Simulation summary

crystal	system	theory	result
Cl-covered Si(001)-2×1	neutral Sn atom on Si's site, 2.36 nm² cell	r2SCAN+rVV10	average bond length between a Sn atom in the sixth atomic layer and its host neighbors 2.53 angstrom; mean length of the Sn atom's bonds to the host (in the ninth atomic layer) 2.53 Å
gaseous HfF(OH)3	name: fluorotrihydroxohafnium	ωB97M-V//ωB97X-D3(BJ)	E(cation//cation) − E(cation//neutral) -0.66 eV